Computed values

Formula, Space group, System, Functional, Remark, Result
Ga4Se3S, Pmn21, "neutral S vacancy, 32-atom cell", r2SCAN+D3(BJ), -, mean outward shift of the defect site's first shell of neighbours -0.119 Å; largest shift of a host atom 0.364 Å
Ti5Se4, I4/m, "Bi substituting for Ti (7-fold site), 20% Bi", PBEsol, -, density of states within about 0.4 eV of the Fermi level 0.763 states/eV per atom
2H-WTe2, -, "chlorine incorporated on the tellurium sublattice, 1 in 16", LDA, doubtful: it includes the strain energy of another functional's geometry, substitution energy -0.32 eV
Pb4SnS5, I4/m, -, PET-OMat-S (machine-learned potential), -, formation energy -0.53 eV/atom